ordered K<sub>0.5</sub>Na<sub>0.5</sub>TaO<sub>3</sub> (space group Fm-3m) / HSE / calculated minimum vertical gap between the valence and conduction bands 3.66 eV / calculated SOC-corrected band gap 3.53 eV
SrGe2 (space group P-3m1), dilute As solute / r²SCAN / heat of solution of arsenic on the germanium sublattice -0.04 eV / enthalpy of solution of As substituting for Ge at the solubility limit 1.19 eV / ΔV per As-for-Ge substitution 4.2 Å^3
LiMg3InO5 (space group Cm) / r²SCAN+rVV10 / calculated minimum vertical gap between the valence and conduction bands 4.20 eV
Cd2SnSiAs4 (space group I-4) / r²SCANh / average volume per atom 26 Å³ per atom
ReCuO<sub>4</sub> (space group P2<sub>1</sub>/c) / r²SCAN+U+rVV10 / volumetric mass density 7.50 g/cm^3 [observed: ReCuO4 (phase not stated): density 5.7 g/cm³]
TlBaCaY(C2O4)4·8H2O (space group I-4) / HSE / calculated minimum vertical gap between the valence and conduction bands 4.52 eV / calculated SOC-corrected band gap 4.50 eV
TaScPbBaO<sub>6</sub> (space group R3m) / DD-r²SCANH with spin-orbit coupling / calculated VBM–CBM gap 5.2 eV
SnMgCu<sub>2</sub>Te<sub>4</sub> (space group I-42m) / HSE / calculated VBM–CBM gap 0.9 eV
CoMnNb (space group Imma), (013)-oriented surface / r²SCAN / vacuum work function 4.1 eV
InPt (space group P6<sub>3</sub>/mmc), (10-10)-oriented surface / r²SCAN / surface formation energy 1.0 J/m^2
CeBa<sub>2</sub>N<sub>2</sub> (space group C2/m) / r²SCAN+rVV10 / signed distance to the hull of all other phases (positive above) 41 meV per atom / DOS(E<sub>F</sub>) 0.69 per eV per atom
SnRb<sub>2</sub>P<sub>2</sub> (space group Ibam) / r²SCAN / net spin moment 0.0 μB/atom
Ba4PdPt3Si4 (space group R3) / r²SCAN / shear modulus of elasticity 30 GPa / E 80 GPa
Pt<sub>3</sub>Y<sub>4</sub>Nd<sub>3</sub> (space group P6<sub>3</sub>mc) / r²SCAN (remark: 4f moments left out) / maximum local magnetic moment 0.16 μB / μ<sub>0M</sub> 0.11 T / absolute DOS spin polarization at E<sub>F</sub> 15 % / magnetic energy difference ΔE = E<sub>other</sub> − E<sub>FM</sub> (lowest-energy other order) 16 meV per magnetic atom
MgSnTe2 (space group P-3m1) / r²SCAN+rVV10 / ΔH<sub>f</sub> -0.6 eV/atom
ordered Ge<sub>0.1</sub>Si<sub>0.9</sub> (space group I-4) / r²SCAN / average volume per atom 20 Å³ per atom
Mg4TiMo3O12 (space group Cm) / r²SCAN / bulk modulus K 168 GPa
Ca<sub>3</sub>CdO<sub>8</sub> (space group R-3) / HSE / calculated VBM–CBM gap 4.8 eV
ZnAgY<sub>3</sub>As<sub>4</sub> (space group R3m) / a learned potential, on a structure that the potential relaxed and DFT didn't / V<sub>MLIP</sub> (MLIP-relaxed geometry, not DFT-relaxed) 22.25 Å³ per atom / MLIP formation energy (MLIP-relaxed structure, no DFT relaxation) -1.192 eV/atom / machine-learned force field energy above the hull of competing phases (MLFF-optimised geometry, not optimised by DFT) 40 meV per atom
Zr<sub>2</sub>HfCl<sub>6</sub> (space group Cm) / G0W0@r²SCAN (with r²SCAN's spin-orbit coupling added) / calculated G0W0+SOC direct band gap 1.81 eV / calculated E<sub>g</sub>,dir − E<sub>g</sub> (G0W0+SOC) 0.33 eV
MgGe<sub>28</sub>MoTe<sub>6</sub>Se<sub>24</sub> (space group P1) / r²SCAN / bulk modulus K 24 GPa
double perovskite MoCaSr<sub>2</sub>O<sub>6</sub>, (010)-oriented surface / r²SCAN / surface formation energy 1.1 J/m^2
AlGaZnNb (space group Pmmm) / r²SCAN / net spin moment 0.0 μB/atom
Mo<sub>2</sub>WO<sub>6</sub> (space group P4<sub>2</sub>/mnm) / r²SCAN+U / maximum local magnetic moment 1.67 μB / μ<sub>0M</sub> 0.00 T / magnetic energy difference ΔE = E<sub>other</sub> − E<sub>FM</sub> (lowest-energy other order) -66 meV per magnetic atom
Nb<sub>4</sub>Tl<sub>2</sub>O<sub>11</sub> (space group C2/m) / r²SCAN+rVV10 / net spin moment 0.0 μB/atom
AlNiAu<sub>2</sub> (space group P4mm) / r²SCAN / ΔH<sub>f</sub> -0.3 eV/atom
Li2RuAl (space group F-43m), (210) surface / r²SCAN / vacuum work function 3.5 eV
Mg<sub>4</sub>Ag<sub>3</sub>KP<sub>4</sub>O<sub>16</sub> (space group P6<sub>3</sub>) / r²SCAN / calculated VBM–CBM gap 2.1 eV
Ag7(SeO3)4 (space group P1) / r²SCAN / ΔH<sub>f</sub> -0.5 eV/atom
ZrHf<sub>2</sub>YN<sub>4</sub> (space group P6<sub>3</sub>/mmc), (10-12)-oriented surface / r²SCAN / vacuum work function 3.0 eV
Ba2AgHfAsO3 (space group P4/nmm) / HSE / calculated minimum vertical gap between the valence and conduction bands 0.41 eV / calculated SOC-corrected band gap 0.29 eV
BiKOTe (space group P4/nmm) / HSE / ΔH<sub>f</sub> -0.8 eV/atom